DFT results

Mg2ZrMnN4 (P2/m) (same cell size and shape as Mg2ZrTiN4) was studied in MS-PBEl, where its magnetization M equals 0.38 μ_B/atom.
SrCu3O4 (Cmmm) was studied in r2SCAN-L, where its magnetization M equals 0.12 μ_B/atom.